Calculated properties

r²SCAN predicts that La2BiO2 (space group I4/mmm) (+3.38% shear strain between [001] and [100]) has a density of states within about 0.2 eV of the Fermi level of 0.154 states/eV per atom, an energy relative to the unstrained cell of 1.953 meV/atom and a shear stress of 0.782 GPa.

PBEsol gives NiZnYGe₂ (space group I4̄m2, No. 119) (remark: without LO-TO splitting) a highest zone-center phonon frequency of 267 cm⁻¹.

HSE06 predicts that NiAs-type CrTe (remark: without LO-TO splitting) has a highest zone-center phonon frequency of 207 cm⁻¹.

HSE06 predicts that Ag3BiSe4 (space group P-43m) (remark: without LO-TO splitting) has a highest zone-center phonon frequency of 181 cm⁻¹.

r²SCAN gives GeCO₂Cl (space group C2/m, No. 12) (at the lattice parameters of PbCO₂Cl) a lowest optical phonon at the zone centre (negative if imaginary) of 51.38 cm⁻¹, a mean electronic relative permittivity of 3.473 and a long-wavelength refractive index (mean over directions) of 1.863.

r2SCAN+rVV10 predicts that LiTiRhPb (space group F-43m) (at 2.5 GPa) has a volume of 15.6 Å³ per atom.

HSE06+D3(BJ) predicts that PdNO₂Br₆ (space group Cmmm, No. 65) (under 1.5 GPa pressure) has a computed band gap of 0.00 eV.

PBEsol gives CaAs₂O₆ (space group P3̄1m, No. 162) a highest zone-centre vibration of the computed cell of 728.5 cm⁻¹.